Simulation summary

## SnS2 (space group I-42d)
Kwant, on bands from HSE06 with spin-orbit coupling results
remark: or more
tunnelling resistance at zero bias: 5 log₁₀ of Ω cm²

## Zn2VN3 (space group Cmc21)
Kwant, on bands from HSE06 with spin-orbit coupling results
remark: or more, for an indirect gap, without phonons
tunnelling resistance at zero bias: 5 log₁₀ of Ω cm²